β-trisilicon tetranitride, vacancy-Ti pair (VN–TiSi), N site surrounded by 3 Si atoms averaging 1.73 Å away, m_tot(q = 0) = 1 μB, m_tot(q = -1) = 0 μB | DFT-HSE06 (remark: such values missed their lab check) | Franck–Condon relaxation energy in charge state 0 after a vertical transition from charge state -1: 0.84 eV | S (q = 0, from the q = -1 geometry): 17 | ħω_eff, charge state q = 0, along the 0/-1 configuration coordinate: 42 meV | Franck–Condon relaxation energy in charge state -1 after a vertical transition from charge state 0: 0.90 eV | S (q = -1, from the q = 0 geometry): 16 | ħω_eff, charge state q = -1, along the 0/-1 configuration coordinate: 47 meV
interstitial Cl in amorphous In2O3, at a site where it rests at charge -1 as a chloride ion, with Cl bonded to In at 2.62 Å, In at 2.68 Å, In at 2.88 Å, Fermi level at the conduction band minimum, against ½Cl2 | HSE06 (relaxed in HSE06) (remark: a learned potential made the glass; not checked against measurements; one site in one model; a lower form exists; includes a lasting rearrangement of the glass) | energy required to form the defect in charge state -1: -0.08 eV
ordered Mg0.5Zn0.5O in Pmc21, Zn-site Ru (RuZn), atomically ordered alloy | G₀W₀@r²SCAN + r²SCAN relaxation energies (remark: less sure for a partly filled d or f shell; an unsure finite-size correction; the host's gap may be too narrow; a doubtful quasiparticle; not converged with the cell's size; not checked against measurements) | trap level Et − Ev (3+/2+): 0.81 eV
hydroxylated HfO2(001) of the monoclinic phase, with 7.6 bridging OH groups per nm², reaction O-H* + O-SiH2(NEt2)* → (O)2SiH2* + HNEt2 (later ligand exchange; following O-H* + SiH2(NEt2)2 → O-SiH2(NEt2)* + HNEt2; the grafted Si is bonded to one O of the surface), simulation cell of area 1.06 nm² | HSE06-D3(BJ)//r²SCAN+rVV10 (remark: not checked against measurements) | energy of the separated products relative to the initial state: 0.14 eV | ΔE to the adsorbed products (before desorption): -0.71 eV | desorption energy E_des of the gaseous product: 0.84 eV
hydroxylated rutile SnO2(110), with 4.7 terminal OH and 4.7 bridging OH per nm², reaction O-H* + Sn(iPr)(NMe2)3 → O-Sn(iPr)(NMe2)2* + HNMe2 (first ligand exchange), 1.29 nm² cell | rev-vdW-DF2//r²SCAN+rVV10 (remark: r2SCAN+rVV10 missed its lab check on barriers; a barrierless path may exist; a lower path may exist; sensitive to the slab's thickness) | ΔE‡ (from the adsorbed state): 0.04 eV | TS energy vs. separated reactants: -1.02 eV
wurtzite aluminium nitride in P63mc, N-site Sb (SbN), charge +3, spin 3/2, about C3v symmetry, nucleus: N with 4 Al at 1.83 to 1.92 Å, 3.17 Å from the atom with the most spin, mean of 6 alike | PBEsol on HSE06 geometries (remark: the ground state is unsure) | ¹⁴N Fermi contact hyperfine constant: 2.67 MHz | ¹⁴N anisotropic hyperfine constant b (A∥ = a + 2b): 1.53 MHz | spin-up minus spin-down electron count in the atom's Voronoi cell: 0.088 electrons
ordered In0.5Al0.5P in P-4m2, In-site Hf (HfIn) | DFT-HSE06 (remark: a further charge may be stable; this method missed its lab check) | upper limit of the stable charge-state range: 1 e | lowest charge state that is stable: 0.00 e
wurtzite Al0.67Sc0.33N(0001) capacitor with short-circuited Mo(110) electrodes, 8 cation planes thick, ordered alloy with zigzag chains of the rarer cation, bcc Mo strained to fit the film, abrupt single-domain model, with 1/3 N removed and 1/3 O added for each outermost cation at its top interface, polarized toward the top interface | TASK on r²SCAN+rVV10 geometries (remark: not checked against measurements) | out-of-plane electric field in the film (negative when opposite to the polarization): -1.0 MV/cm
Pd2Si (dipalladium silicide) in P-62m, vacancy-assisted Os migration, substituting for Pd, as a complex with a vacant Pd site | PBEsol on r²SCAN geometries (remark: not checked against measurements) | binding energy of the solute–vacancy pair (positive values mean binding): 0.17 eV
near-interface Si dangling bond (two Si neighbors and one O neighbor) in the HfO2/nitrided SiO2 gate stack on Si(001), 0.4 Å into the Si from interface 4, the lower (001) face of Si against SiO2, total charge 0, reaction: Si• + H2 → Si-H + H | LC-ωPBE (remark: one path at one site in one model; the same calculation in HSE06 missed its lab check) | E(separated products) − E(separated reactants): 0.77 eV
Ir(CH2CHCH2)3 adsorbed on CH2CHCH2-precovered Ir(111) with 3.1 CH2CHCH2 per nm², A = 1.61 nm² | rev-vdW-DF2 | shortest C–Ir bond length between adsorbate and surface: 2.14 Å | maximum Ir–C bond distance in the adsorbate: 2.18 Å | longest carbon-carbon bond length in the adsorbate: 1.50 Å
clean GaN(10-10) surface, surface Ga atom (bonded to 3 N, and to N of the adsorbate; level with the adsorbate-free surface's top heavy atom; Ga-N 1.86 to 1.96 Å, Ga-adsorbate N 2.01 Å) beside intact adsorbed Sn(NMe2)4, adsorbed at a surface density of 1.01 × 10¹⁴ per cm² | HSE06 ΔSCF on r²SCAN+rVV10 geometries (remark: its lab check passed, but had no case like this) | gallium 2p3/2 core-electron binding energy shift (ΔCEBE) from the same level in the substrate: 0.02 eV
α-quartz SiO2 in P3221, Hf on Si's site next to Sn on Si's site, charge +1, spin 1/2, about C1 symmetry | r²SCAN on HSE06 geometries | spin population summed over all Hf atoms: -0.01 electrons | spin population summed over all O atoms: 1.02 electrons | spin population summed over all Si atoms: 0.00 electrons | spin population summed over all Sn atoms: -0.01 electrons
monoclinic ZrO2 in P21/c, C on O's site next to Hf on Zr's site, charge +1, spin 1/2, on the O site with 3 Zr at a mean 2.09 Å, about C1 symmetry, nucleus: O with 3 Zr at 2.13 to 2.29 Å and 1 Hf at 2.14 Å, 2.68 Å from the atom with the most spin | r²SCAN on HSE06 geometries | e²qQ/h for ¹⁷O: -0.81 MHz | spin-up minus spin-down electron count in the atom's Voronoi cell: 0.014 electrons
alpha-Al2O3 in R-3c, La on Al's site, in its lowest form at each charge | DFT-HSE06 (remark: the supercell may bias an open shell's anisotropy; not checked against measurements) | thermodynamic transition level ε(+2/+1) relative to the valence band maximum at a hydrostatic volumetric strain of -1.5%: 0.326 eV | thermodynamic transition level ε(+2/+1) relative to the valence band maximum at a hydrostatic volumetric strain of +1.5%: 0.399 eV | (+2/+1) charge transition level above the VBM at -2% biaxial strain in the (001) plane: 0.350 eV | (+2/+1) charge transition level above the VBM at +2% biaxial strain in the (001) plane: 0.203 eV | CTL (+2/+1) from the valence band edge at -1% strain, [100] uniaxial loading, most favourable orientation: 0.368 eV | CTL (+2/+1) from the valence band edge at +1% strain, [100] uniaxial loading, most favourable orientation: 0.320 eV
amorphous InGaZnO4, O atom (bonded to 2 In and 1 Ga; 3.48 Å from the defect) at an O vacancy with one H 3.4 Å away (charge -1; as H on metal; the missing O was bonded to 3 In and 1 Ga; the metals nearest to the vacant site are Ga at 1.5 Å, Zn at 1.9 Å, Ga at 2.2 Å, Zn at 3.2 Å and Ga at 3.3 Å) | DFT-r2SCAN (remark: such values missed their lab check; a learned potential made the glass; metals trap two of the electrons, and in HSE06 such forms are almost never as stable as charge +1) | ¹⁷O QCC (C_Q): 5.41 MHz | quadrupolar asymmetry: 0.51
N2O* → N2* + O* on ethylbenzene-precovered Ru(0001) (1.3 molecules/nm²), 1.59 nm² cell, PhEt: ethylbenzene | rev-vdW-DF2 (remark: this method missed its lab check on clean surfaces' barriers) | Ea from the adsorbed reactant: 0.15 eV | Ea,rev (from separately adsorbed products): 2.79 eV | energy of the activated complex relative to the reactant in the gas phase: -1.30 eV
monoclinic (P21/c) HfO2 with Si on 3.12% of the cation sites and Ce on 3.12% of the cation sites, stress-free, one quasi-random Hf30SiCeO64 cell | DFT (LDA) | mean static relative permittivity at constant strain: 18.2 | smallest eigenvalue of the static εr tensor at zero strain change: 15.3 | median principal value of the static relative permittivity tensor, constant strain: 18.4 | largest principal static εr at constant strain: 21.1
Cu in Fm-3m, randomly placed Mn atoms on Cu sites, 2.9 per 100 lattice sites, begun with parallel moments, atoms at rest, averaged over directions | LDA + Kubo-Greenwood on PBEsol geometries (remark: over 15% unsure, as the sampled cells differ; functionals differ widely on it; from only two cells) | residual resistivity ρ_↑ of the spin channel parallel to the initial magnetic moments: 3.3 uOhm cm | spin-down residual resistivity (spin antiparallel to the initial moments): 39 uOhm cm
EtOH adsorbed on bare rutile GeO2(110), not dissociated, surface concentration 0.93E14 cm-2 | HSE06-D3//r²SCAN+rVV10 (remark: depends on the slab's thickness) | Ead (negative values indicate attraction to the surface): -1.77 eV
V_O plus 2 N replacing 2 neighboring O, near the a-La2O3/a-SiO2 heterointerface, a-La2O3 side of interface 1, d = 1.8 Å | DFT-HSE06 (remark: one site in one model; involves a charge at which two N have bonded as N2 or its anion; the defect moves or rebonds away from this site) | net spin moment, q = +4: 0.00 Bohr magnetons
4H-SiC in P63mc, Al on Si's site next to B on Si's site, 4H polytype, charge -1, spin 1/2, on the hexagonal site of Si and the quasi-cubic site of Si, about Cs symmetry, nucleus: Si with 4 C at 1.85 to 1.90 Å, 1.86 Å from the atom with the most spin, mean of 2 alike | DFT-HSE06 | spin-up minus spin-down electron count in the atom's Voronoi cell: 0.007 electrons | local s-channel spin population (PAW-sphere projection): -0.003 electrons | p-orbital spin population in the atom's PAW sphere: -0.007 electrons | d-projected spin magnetization within the atom's PAW sphere: 0.010 electrons
amorphous indium gallium zinc oxide with an atomic ratio of In:Ga:Zn = 5:1:3, O atom (bonded to 2 In, 1 Ga and 1 Zn; to 1 In, 1 Ga and 1 Zn without the defect; 2.19 Å from the defect) at an O vacancy (charge +2; the missing O was bonded to 2 In and 2 Zn; nearest metals In at 2.3 Å, In at 2.5 Å, Zn at 2.5 Å, Zn at 2.7 Å and Zn at 2.8 Å) | HSE06 on r²SCAN geometries (remark: such values missed their lab check; a learned potential made the glass; includes a lasting rearrangement of the glass) | ¹⁷O QCC (C_Q): 3.40 MHz
amorphous indium gallium zinc oxide with an atomic ratio of In:Ga:Zn = 5:1:6, In atom (bonded to 6 O; 3.68 Å from the defect) at interstitial H (charge -1; as a hydroxyl; nearest metals In at 2.7 Å, Zn at 2.7 Å, Ga at 2.8 Å, Zn at 2.8 Å and Zn at 3.3 Å) | HSE06 on r²SCAN geometries (remark: such values missed their lab check, which had only other elements; a learned potential made the glass; it may ionize in a larger cell; metals trap two of the electrons, and in HSE06 such forms are almost never as stable as charge +1; the sign means little, as η is near 1) | QCC C_Q for In-115: -173 MHz